Simulation summary

[rev-vdW-DF2] MoTe₄W [P6̄m2], +1.5% biaxial strain in the (0001) plane: mean in-plane stress (negative in compression) = 2.168 GPa
[rev-vdW-DF2] PdSSe [Pca2₁], +3% biaxial strain in the (010) plane, other dimensions held: mean in-plane stress (negative in compression) = 5.584 GPa
[PBEsol] AuCu₃Sn₄ [C2/m], -2.25% biaxial strain in the (001) plane (remark: doubtful): mean in-plane stress (negative in compression) = -3.942 GPa
[LDA] L10 PtZn, -1% biaxial strain in the (001) plane (remark: doubtful): mean in-plane stress (negative in compression) = -1.866 GPa
[PBEsol] cubic perovskite NbO₃Sr, +1.2% biaxial strain in the (001) plane: mean in-plane stress (negative in compression) = 4.446 GPa
[PBEsol] Ba₂O₆TiZr [P4/mmm], -3% biaxial strain in the (001) plane: mean in-plane stress (negative in compression) = -12.54 GPa
[LDA] AuCoCuIn [F4̄3m], -2.4% biaxial strain in the (110) plane (remark: doubtful): mean in-plane stress (negative in compression) = -7.815 GPa
[PBE] HfO₆RuSr₂ [P4/mcc], +1.2% biaxial strain in the (001) plane: mean in-plane stress (negative in compression) = 3.662 GPa